Computed values

formula; system; method; remark; integrated IR absorption intensity per cell, polarised along the surface normal [km/mol]
α-cristobalite SiO2(101) with 4.9 single silanols per nm²; "band of the Ru-O stretch of O bonded to C and Ru (mixed with the skeletal bend at Ru bonded to four O; one mode per cell) at the reacting site after the step O-Ru(C5H5)* + HCOOH → O-Ru(O2CH)* + CpH (earlier: RuCp2 binds at O-H and loses Cp as CpH), 1.6 nm² cell"; rev-vdW-DF2; "not checked against measurements; the product may have lower forms; less sure, as it couples to atoms that were held"; 15